{"compound": "tetragonal AlZn4Y5 (001)", "space_group": "P4/mmm, #123", "system": "top layer Zn, then Y, Zn, Y, Zn, Y and Al", "method": "r2SCAN meta-GGA", "WF [eV]": 4.22}